DFT results

compound, symmetry, case, method, remark, result
L12 Ni3In, -, "iron incorporated on the indium sublattice, 1/8 substitution", PBEsol+DMFT, -, maximum PM-phase persistent d-shell moment 2.574 Bohr magnetons; largest instantaneous d-shell magnetic moment 2.807 Bohr magnetons
triclinic ferrous dititanate, "P-1, #2", "sulfur incorporated on the oxygen sublattice (next to 2 Fe and 2 Ti), 1/20 substitution", PBEsol+DMFT, -, maximum PM-phase persistent d-shell moment 3.809 Bohr magnetons; largest instantaneous d-shell magnetic moment 3.841 Bohr magnetons
Co2AgCu, R-3m, "(11-20) surface, 5.2 Å film", PBEsol+DMFT, -, maximum PM-phase persistent d-shell moment 1.682 Bohr magnetons; largest instantaneous d-shell magnetic moment 1.876 Bohr magnetons; quasiparticle mass enhancement 5.849
TiPtAuCu, I-4m2, -, PBEsol+DMFT, -, maximum PM-phase persistent d-shell moment 0.251 Bohr magnetons; largest instantaneous d-shell magnetic moment 1.618 Bohr magnetons; quasiparticle mass enhancement 1.187
FeIr2Ni, I-4m2, -, PBEsol+DMFT, -, maximum PM-phase persistent d-shell moment 1.562 Bohr magnetons; largest instantaneous d-shell magnetic moment 2.267 Bohr magnetons; quasiparticle mass enhancement 2.375
zircon-type yttrium vanadate, -, "carbon incorporated on the oxygen sublattice, 1/24 substitution", PBEsol+DMFT, -, maximum PM-phase persistent d-shell moment 0.244 Bohr magnetons; largest instantaneous d-shell magnetic moment 1.527 Bohr magnetons
hexagonal Co7B3, "P63mc, #186", "manganese incorporated on the cobalt sublattice (site 1 of 3), 1/28 substitution", PBEsol+DMFT, -, maximum PM-phase persistent d-shell moment 1.940 Bohr magnetons; largest instantaneous d-shell magnetic moment 2.636 Bohr magnetons
rhombohedral TiPt2Al4, "R-3m, #166", "(10-11) facet, thickness t = 10.9 Å", PBEsol+DMFT, -, maximum PM-phase persistent d-shell moment 0.581 Bohr magnetons; largest instantaneous d-shell magnetic moment 1.736 Bohr magnetons; quasiparticle mass enhancement 1.212
BaMnPF, P4/nmm, "(100) surface, 5.9 Å film", PBEsol+DMFT, -, maximum PM-phase persistent d-shell moment 4.381 Bohr magnetons; largest instantaneous d-shell magnetic moment 4.455 Bohr magnetons
tetragonal ScNi2Zn, "P4/mmm, #123", "(110) facet, thickness t = 4.4 Å", PBEsol+DMFT, -, maximum PM-phase persistent d-shell moment 0.048 Bohr magnetons; largest instantaneous d-shell magnetic moment 0.963 Bohr magnetons; quasiparticle mass enhancement 1.150
cubic ScZrRuFe, "F-43m, #216", -, PBEsol+DMFT, -, maximum PM-phase persistent d-shell moment 0.445 Bohr magnetons; largest instantaneous d-shell magnetic moment 1.745 Bohr magnetons
V2IrC, -, "(11-20)-oriented slab, thickness: approx. 7 Å, indexing: ordered cell, substitution: Co for outermost Ir", PBEsol+DMFT, -, maximum PM-phase persistent d-shell moment 0.514 Bohr magnetons; largest instantaneous d-shell magnetic moment 1.886 Bohr magnetons; quasiparticle mass enhancement 1.374
Lu2MoWN6, R3, -, PBEsol+DMFT, -, maximum PM-phase persistent d-shell moment 0.000 Bohr magnetons; largest instantaneous d-shell magnetic moment 1.642 Bohr magnetons
RbCrI3, C2/m, -, PBEsol+DMFT, -, maximum PM-phase persistent d-shell moment 4.069 Bohr magnetons; largest instantaneous d-shell magnetic moment 4.134 Bohr magnetons
orthorhombic Mn5B2Ge, "Fmmm, #69", -, PBEsol+DMFT, -, maximum PM-phase persistent d-shell moment 1.727 Bohr magnetons; largest instantaneous d-shell magnetic moment 2.547 Bohr magnetons
MgCr5Te6Se2, R3m, -, PBEsol+DMFT, -, maximum PM-phase persistent d-shell moment 4.422 Bohr magnetons; largest instantaneous d-shell magnetic moment 4.497 Bohr magnetons
tetragonal Co3Si, "I4/mcm, #140", "germanium incorporated on the silicon sublattice, 1/8 substitution", PBEsol+DMFT, -, maximum PM-phase persistent d-shell moment 0.361 Bohr magnetons; largest instantaneous d-shell magnetic moment 1.458 Bohr magnetons
orthorhombic VPd, "Pnma, #62", "(100) facet, thickness t = 9.2 Å", PBEsol+DMFT, -, maximum PM-phase persistent d-shell moment 2.576 Bohr magnetons; largest instantaneous d-shell magnetic moment 3.001 Bohr magnetons
tetragonal TiCo2Al2, "I4/mmm, #139", "tin incorporated on the aluminum sublattice, 1/10 substitution", PBEsol+DMFT, -, maximum PM-phase persistent d-shell moment 0.626 Bohr magnetons; largest instantaneous d-shell magnetic moment 1.659 Bohr magnetons
manganese aluminium boride MAB phase, -, "palladium incorporated on the manganese sublattice, 1/10 substitution", PBEsol+DMFT, -, maximum PM-phase persistent d-shell moment 0.711 Bohr magnetons; largest instantaneous d-shell magnetic moment 1.951 Bohr magnetons
orthorhombic copper metagermanate, -, "bismuth incorporated on the germanium sublattice, 25% Bi doping", PBEsol+DMFT, not the ground state, maximum PM-phase persistent d-shell moment 0.867 Bohr magnetons; largest instantaneous d-shell magnetic moment 0.952 Bohr magnetons
cubic ScCoPdAl, "F-43m, #216", "(110) facet, thickness t = 8.7 Å", PBEsol+DMFT, -, maximum PM-phase persistent d-shell moment 0.342 Bohr magnetons; largest instantaneous d-shell magnetic moment 1.442 Bohr magnetons; quasiparticle mass enhancement 1.339
Zr3Co2PtAl3, P-62m, -, PBEsol+DMFT, -, maximum PM-phase persistent d-shell moment 0.177 Bohr magnetons; largest instantaneous d-shell magnetic moment 1.455 Bohr magnetons; quasiparticle mass enhancement 1.179
tetragonal BaNb7O9, "P4/mmm, #123", -, PBEsol+DMFT, -, maximum PM-phase persistent d-shell moment 0.106 Bohr magnetons; largest instantaneous d-shell magnetic moment 1.580 Bohr magnetons
tetragonal Mn3Co, "P4/mmm, #123", "nickel incorporated on the cobalt sublattice, 1/8 substitution", PBEsol+DMFT, -, maximum PM-phase persistent d-shell moment 3.304 Bohr magnetons; largest instantaneous d-shell magnetic moment 3.524 Bohr magnetons
hexagonal WMoCrC3, "P-6, #174", -, PBEsol+DMFT, -, maximum PM-phase persistent d-shell moment 0.090 Bohr magnetons; largest instantaneous d-shell magnetic moment 1.848 Bohr magnetons
orthorhombic CoNi5, "Cmmm, #65", "(010) facet, thickness t = 10.4 Å", PBEsol+DMFT, -, maximum PM-phase persistent d-shell moment 1.328 Bohr magnetons; largest instantaneous d-shell magnetic moment 1.758 Bohr magnetons; quasiparticle mass enhancement 3.152
Fe5Ga, C2/m, -, PBEsol+DMFT, -, maximum PM-phase persistent d-shell moment 1.972 Bohr magnetons; largest instantaneous d-shell magnetic moment 2.429 Bohr magnetons
tetragonal Fe7Co5Ni2, "P4/mmm, #123", -, PBEsol+DMFT, -, maximum PM-phase persistent d-shell moment 2.540 Bohr magnetons; largest instantaneous d-shell magnetic moment 2.747 Bohr magnetons
tetragonal ZrCoPt2, "I4/mmm, #139", "neutral antisite platinum on the cobalt sublattice, 36-atom supercell", PBEsol+DMFT, -, maximum PM-phase persistent d-shell moment 1.275 Bohr magnetons; largest instantaneous d-shell magnetic moment 1.728 Bohr magnetons
monoclinic Mn2FeGaC, "P2/m, #10", -, PBEsol+DMFT, -, maximum PM-phase persistent d-shell moment 2.517 Bohr magnetons; largest instantaneous d-shell magnetic moment 2.975 Bohr magnetons
hexagonal Co2Ni2InSb, "P-6m2, #187", "(11-20) facet, thickness t = 6.4 Å", PBEsol+DMFT, not the ground state, maximum PM-phase persistent d-shell moment 1.416 Bohr magnetons; largest instantaneous d-shell magnetic moment 1.769 Bohr magnetons; quasiparticle mass enhancement 3.148